amorphous Ga-Zn-O with Ga:Zn = 5:1, Ga atom (bonded to 4 O at 1.84 Å), defect-free quenched configuration #5 / DFT (r2SCAN) (remark: such values missed their lab check; a learned potential made the glass) / ⁷¹Ga quadrupolar coupling constant C_Q: -19.3 MHz / η (EFG): 0.83
amorphous Ga2O3, Ga atom (bonded to 4 O; 3.87 Å from the defect) at interstitial H (charge +1; as a hydroxyl; nearest metals Ga at 2.3 Å, Ga at 2.6 Å, Ga at 2.7 Å, Ga at 2.7 Å and Ga at 2.9 Å) / HSE06 on r2SCAN geometries (remark: such values missed their lab check; a learned potential made the glass) / ⁷¹Ga quadrupolar coupling constant C_Q: -20.9 MHz
amorphous Ga-Zn-O with Ga:Zn = 1:2, Ga atom (bonded to 4 O at 1.84 to 1.88 Å), defect-free quenched configuration #4 / DFT (r2SCAN) (remark: such values missed their lab check; a learned potential made the glass) / ⁷¹Ga quadrupolar coupling constant C_Q: -17.9 MHz / η (EFG): 0.71
amorphous In-Ga-O with In:Ga = 1:5, Ga atom (bonded to 4 O; to 5 O without the defect; 3.81 Å from the defect) at an O vacancy (charge +2; the missing O was bonded to 3 Ga; nearest metals Ga at 1.9 Å, Ga at 2.2 Å, Ga at 2.8 Å, Ga at 3.0 Å and Ga at 3.3 Å) / LAK on r2SCAN geometries (remark: such values missed their lab check; a learned potential made the glass; includes a lasting rearrangement of the glass) / ⁷¹Ga quadrupolar coupling constant C_Q: -27.2 MHz